Computed values

Formula & Symmetry & System & Theory & Remark & Result & experiment \\
\hline
tetragonal NbAsO$_{5}$(100) & P4/n, no. 85 & 13.2 Å film & MS0 & - & calculated smallest direct gap 3.149 eV & - \\
Cd4ZnSeTe4 & I-4m2 & (100) surface, 6.7 Å film & HSE06 & - & calculated smallest direct gap 2.061 eV & - \\
tetragonal Ba$_{2}$TiSe$_{4}$(100) & I4/mmm, no. 139 & 12.3 Å film & HSE06 & doubtful: it includes the strain energy of another functional's geometry & surface energy 0.4 J/m2 & - \\
orthorhombic FeCo$_{5}$Al$_{6}$ & Cmmm, no. 65 & - & r2SCAN & - & density of states within about 0.4 eV of the Fermi level 0.284 states/eV per atom & - \\
monoclinic Cd$_{3}$ZnS$_{3}$Te(010) & Cm, no. 8 & 10.3 Å film & HISS & - & calculated band gap 2.9 eV & - \\
tetragonal ZnAl$_{2}$Se$_{4}$ & P$\bar{4}$2m, no. 111 & gallium incorporated on the zinc sublattice (GaZn), 1 in 8 & GW (G0W0@r²SCAN) & - & calculated widest gap near the Fermi level 2.171 eV; calculated gap between filled and empty levels 0.685 eV & undoped ZnAl2Se4 (I-4): band gap = 3.5 eV (single crystal, 298 K) \\
tetragonal Sc$_{4}$PtIn$_{3}$ & P4/mmm, no. 123 & - & r2SCAN & - & lattice constant a 3.254 Å; lattice constant c 16.03 Å; density 7.038 g/cm³; mean distance to the nearest neighbour 3.008 Å; shortest distance between two atoms 2.827 Å & - \\
tetragonal LaAgOSe(100) & P4/nmm, no. 129 & 4.1 Å film & HISS & - & calculated band gap 2.3 eV & - \\
Ti5Nb5Mo2 & C2/m & - & MACE-MPA-0 (machine-learned potential) & - & formation energy 0.0 eV/atom & - \\
Ti2CoPd & P4/mmm & (110) surface, 5.9 Å film & r2SCAN & doubtful & work function 4.0 eV & - \\
orthorhombic CoAg$_{3}$Ti$_{2}$Al$_{2}$ & C222, no. 21 & - & TASK & - & calculated band gap 0.0 eV & - \\
orthorhombic Ba$_{3}$Ir$_{4}$Ge$_{16}$ & Fmmm, no. 69 & yttrium incorporated on the barium sublattice (YBa) (18-fold site), 1 in 6 & HSE06 & - & substitution energy 0.5 eV & - \\
trigonal Pt$_{4}$PdCu$_{7}$ & P$\bar{3}$m1, no. 164 & - & LDA & - & formation energy -0.1 eV/atom & - \\
cubic Ba$_{2}$FeWO$_{6}$ & Fm$\bar{3}$m, no. 225 & gold incorporated on the iron sublattice (AuFe), 1 in 4 & WC & doubtful & spin polarisation near the Fermi level -81.38 % & - \\
orthorhombic MgSbAs & Cmc2$_{1}$, no. 36 & - & HSE06 & - & density of states within about 0.4 eV of the Fermi level 0.100 states/eV per atom & - \\
monoclinic LaCaAu$_{2}$Ga$_{2}$ & C2/m, no. 12 & - & PBEsol & - & lattice constant c 7.253 Å; density 9.063 g/cm³; mean distance to the nearest neighbour 2.819 Å; mean distance from La to its 14 nearest neighbours 3.306 Å & - \\
trigonal Ta$_{5}$Mo$_{4}$ & P$\bar{3}$m1, no. 164 & niobium incorporated on the tantalum sublattice (NbTa) (site 3 of 3), 1 in 20 & SG4 & - & density of states within about 0.4 eV of the Fermi level 0.817 states/eV per atom & - \\
NbPd3Zn2 & P4/mmm & - & HSE06 & - & calculated band gap 0.0 eV & - \\
Sr2Pt6BP & R-3m & neutral Sr vacancy, 30-atom cell & r2SCAN & - & density of states within about 0.4 eV of the Fermi level 0.321 states/eV per atom & - \\
orthorhombic In$_{8}$P$_{6}$AsSb & Amm2, no. 38 & neutral vacancy on the indium sublattice (VIn) (next to 4 P), 32-atom cell & r2SCAN & - & calculated widest gap near the Fermi level 0.724 eV; calculated gap between filled and empty levels 0.000 eV & - \\
rhombohedral Re$_{3}$SnS$_{4}$Te$_{4}$ & R3m, no. 160 & neutral vacancy on the sulfur sublattice (VS) (next to 2 Re), 24-atom cell & LDA & - & density of states within about 0.4 eV of the Fermi level 0.445 states/eV per atom & - \\
tetragonal Au$_{2}$Sn(101) & I4/mmm, no. 139 & 17.0 Å film & r²SCAN+SOC & - & work function 4.3 eV & - \\
rhombohedral ScIr$_{2}$Ga$_{4}$ & R$\bar{3}$m, no. 166 & - & PBEsol & - & formation energy -0.6 eV/atom & - \\
orthorhombic Mg$_{5}$TiIr$_{6}$(001) & Immm, no. 71 & 19.5 Å film & HSE06 & doubtful: it includes the strain energy of another functional's geometry & surface energy 1.8 J/m2 & - \\